HISS predicts that SrZnAsF (space group P4/nmm) has a calculated band gap of 1.78 eV.
vdW-DF2 predicts that LaAuO (space group R-3m) has a calculated band gap of 0.79 eV.
PBEsol gives a (11-20)-oriented ordered Ba0.5Sr0.5PdP surface (space group P-3m1) (6.2 Å film) a calculated band gap of 0.00 eV.
optB88-vdW gives a (11-20) film of PdAuSnSb (about 8 Å thick) a calculated band gap of 0.00 eV.